First-principles data

CoIrZr (space group Imma), -1.5% biaxial strain in the (010) plane by r2SCAN meta-GGA → N(E) within ~0.2 eV of E_F 1.083 states/eV per atom, E(ε) − E(0) 9.879 meV per atom, mean in-plane normal stress in the tension-positive convention -7.012 GPa
Cd5HfSc4 (space group P4/mmm) by optB88-vdW → N(E) within ~0.2 eV of E_F 1.111 states/eV per atom
Ag7Au3 (space group C2/m) by DFT (PBEsol) → E_f -0.05 eV atom⁻¹
Ga3AlN2As2 (space group Pm) by DFT (PBEsol) → N(E) within ~0.2 eV of E_F 0.135 states/eV per atom
CdMg2I6 (space group C2/m) by TASK → conduction-band effective mass 1.38 m0
Co2MgCaSi2 (space group P-3m1) by PET-OMat-S (machine-learned potential) → mean atomic volume 16.3 A^3/atom
Rb2HfCl4Br2 (space group C2/m), on the lattice of Cs2HfCl4Br2 by DFT (PBEsol) (remark: doubtful) → conduction-band effective mass 1.85 m0
IrRe3 (space group Pm-3m), -2% biaxial strain in the (001) plane by SCAN → mean atomic volume 13.8 A^3/atom